Calculations on the etch step (*O)3Si(OH) + HF(g) + H2O(g) → (*O)2SiF(OH) + *OH + H2O(g) (HF breaking the Si-O back bond, with H2O as the proton's relay) on amorphous SiO2 surface with OSiMe3 and OH coverages of 2.1 and 2.1 nm⁻², respectively (Si site with initial Si-O bond lengths of 1.60, 1.61, 1.62 and 1.65 Å, cleavage of the 1.61 Å bond, 1.45 nm² surface cell) with r²SCAN+rVV10 (remark: this method missed its lab check on barriers; a higher saddle may lie on the way; a lower path may exist; one patch of a glass that a learned potential made; one site of one small amorphous model) yield an activation energy from the adsorbed state of 1.48 eV and an energy of the transition state with respect to the infinitely separated reactants of 0.27 eV.